Computed values

* (010)-oriented TaNbMoP3 surface in Cm, d_slab = 8.2 Å: HSE03+SOC density of electronic states g(E) within roughly 0.2 eV on either side of the Fermi level 0.525 states/eV per atom
* BeCuGaSe$_3$ (010) in Cm, #8, 5.7 Å thin film: HSE theoretical band gap 1.91 eV
* SnPtS2Se2 in C2/m: r2SCAN+D3(BJ) energy at which optical absorption first reaches 10 per micrometre 1.532 eV, optical reflectivity at a wavelength of 589 nm 41.91 %, optical constant n at 589 nm 4.137, optical extinction coefficient at a wavelength of 589 nm 1.448, optical constant n at 193 nm 2.026, optical extinction coefficient at a wavelength of 193 nm 1.967
* HfCrP, (001) film, about 8 Å thick, with Zr for the outermost Hf: HISS vacuum work function 3.64 eV